- CaGeO3 in I41/a, La on Ca's site, site 8e at 0 0.25 0.37, in the growth that favours it most: r2SCAN with HSE06 band edges defect formation energy with EF halfway between the VBM and CBM -0.48 eV